WMo2 (P-3m1), (11-20) surface, 11.2 Å film by PBE => work function 4.6 eV
rhombohedral ordered Sc0.5Ga0.5N (R-3m, No. 166), (11-20) slab, 6.2 Å film by LDA => electron affinity 3.2 eV
triclinic ordered Al1.25In0.75O3 (P1, No. 1) by rSCAN (remark: doubtful: it includes the strain energy of another functional's geometry) => energy of mixing from In2O3 and Al2O3 in the Pbcn structure 24.79 meV/atom
MgZn5S6 (Cm), Cu substituting for Zn (site 4 of 5), 1 in 15 by r2SCAN => net spin moment of the cell 1 μB, largest spin moment on one atom 0.379 μB
rock-salt LuS (Fm-3m), (110) surface, 7.5 Å film by PBEsol => work function 3.2 eV
wurtzite SiGe (P63mc), (11-20) surface, 5.9 Å film, hydrogen-capped by HSE06@PBE => computed band gap 2.8 eV; vs experiment: Si0.5Ge0.5 (alloy, amorphous): optical gap = 1.45 eV (film, hydrogenated a-Si,Ge:H, about 50 at.% Ge, glow discharge, Tauc plot)
orthorhombic Ni1 Si2 Zr1 (Pmn21, No. 31) by PBEsol => lattice constant a 3.846 Å, lattice constant b 5.642 Å, lattice constant c 5.184 Å, density 6.085 g/cm³, mean distance to the nearest neighbour 2.442 Å, shortest distance between two atoms 2.343 Å
rhombohedral Ba3 Nb2 O12 Zr2 (R-3m, No. 166) by PBE (remark: doubtful: it includes the strain energy of another functional's geometry) => formation energy -3.0 eV/atom
alpha-cristobalite SiO2 (P41212), neutral Si vacancy, 24-atom cell by WC => net spin moment of the cell 4 μB, largest spin moment on one atom 0.559 μB
rhombohedral ordered Na0.5Li0.5Ta0.5Nb0.5O3 (R3, No. 146) by PBE => volume 12 Å³/atom
2H-AlP, (11-20) slab, 9.6 Å film by AM05 => computed band gap 1.8 eV; vs experiment: bulk AlP (F-43m): band gap = 2.45 eV (300 K)
trigonal Fe1 Mn1 Te2 (P-3m1, No. 164), (10-10) slab, 3.5 Å film by PBEsol => surface energy 0.7 J/m2
ZrTaC2 (R-3m), Mn substituting for Zr, 1 in 7 by PBE => density of states within about 0.4 eV of the Fermi level 0.335 states/eV per atom, spin polarisation near the Fermi level 8.18 %, net spin moment of the cell 2.7 μB, largest spin moment on one atom 2.676 μB
tetragonal ordered Mg0.5Zn0.5O (P4/mmm, No. 123), (110) slab, 6.4 Å film by PBE+D3 (remark: doubtful: it includes the strain energy of another functional's geometry) => surface energy 1.2 J/m2
hexagonal Ge1 O2 (P6422, No. 181) by SevenNet-l3i5 (machine-learned potential) => formation energy -1.6 eV/atom; vs experiment: Ge1 O2 (phase not stated): formation enthalpy = -551 kJ/mol (298 K)
hexagonal Al1 As3 Ga1 In1 (P63mc, No. 186), (10-10) slab, 10.6 Å film by PBEsol => computed smallest direct gap 0.785 eV
monoclinic ordered Hf0.25Zr0.25Ti0.5Si2 (Cm, No. 8), tantalum at the titanium position, 1 in 4 by r2SCAN => density of states within about 0.4 eV of the Fermi level 0.300 states/eV per atom
monoclinic C3 Si5 Sn2 (Cm, No. 8) by r2SCAN => mean distance from Sn to its 4 nearest neighbours 2.679 Å
L10 CoNi, (110) slab, 5.1 Å film by PBEsol => net magnetic moment 1.3 μB/atom
monoclinic Al4 O8 Sn1 (C2/m, No. 12), neutral oxygen vacancy defect (next to 4 Al), 39-atom cell by PBE0@PBE => computed widest gap near the Fermi level 3.823 eV, computed gap between filled and empty levels 3.823 eV
rhombohedral C1 N1 Nb2 (R-3m, No. 166), (11-20) slab, 7.9 Å film by PET-OMAD-S (machine-learned potential) => surface energy 2.9 J/m2
Hf2Ti2NbN5 (Imm2) by PBEsol => lattice constant a 3.087 Å, lattice constant b 4.380 Å, lattice constant c 15.47 Å
WMoGe2Si2 (Cmmm), neutral W vacancy, 36-atom cell, from the pure elements by PBE => formation energy 2.0 eV
Ba3Si6N4O9 (P3), neutral N vacancy (site 1 of 2), 44-atom cell, from the pure elements by MACE-MPA-0+D3(BJ) (machine-learned potential) => formation energy 4.7 eV
Ni2B (I4/mcm) by r2SCAN => density of states within about 0.4 eV of the Fermi level 0.608 states/eV per atom
rhombohedral ordered Cd0.5Zn0.5Se0.5Te0.5 (R3m, No. 160), neutral cadmium-on-tellurium antisite defect, 28-atom cell, from the pure elements by PBEsol => formation energy 3.6 eV
rhombohedral Li7 O6 Ta1 (R3, No. 146), nitrogen at the oxygen position (6-fold site), 16.7% N by PBE => computed widest gap near the Fermi level 2.863 eV, computed gap between filled and empty levels 0.553 eV
tetragonal Br1 K1 O4 (I41/a, No. 88), (001) slab, 6.5 Å film by SevenNet-l3i5 (machine-learned potential) => surface energy 0.1 J/m2
monoclinic S4 Se2 W3 (Cm, No. 8), 2D slab, 1 layer by PBE+D3(BJ) => computed smallest direct gap 1.849 eV
monoclinic ordered In0.4Ga0.4Al0.2As (Cm, No. 8), neutral gallium vacancy defect (site 2 of 2), 30-atom cell by PBE => computed gap between filled and empty levels 0.000 eV
PdSeS (P21/c), (001) surface, 8.5 Å film by PW91 (remark: doubtful: it includes the strain energy of another functional's geometry) => surface energy 0.5 J/m2
rhombohedral ordered In0.5Al0.5P0.5As0.5 (R3m, No. 160), neutral interstitial arsenic, 32-atom cell, from the pure elements by r2SCAN+D3(BJ)-ATM (remark: doubtful: it includes the strain energy of another functional's geometry) => formation energy 3.1 eV